Calculated properties

- Sn_W substitutional defect in amorphous W₆₄B₂₀N₁₆, arithmetic mean over sites: PBEsol on r2SCAN geometries (remark: not checked against measurements; a learned potential made the glass; only 2 sites gave a value; sites were chosen for an easy hop of the host's atom) binding energy with an adjacent tungsten vacancy, positive when binding is favorable 0.92 eV, energy barrier for hopping into an adjacent W vacancy 0.09 eV, vacancy-hop activation energy relative to W self-diffusion (migration barrier difference minus binding energy) -1.55 eV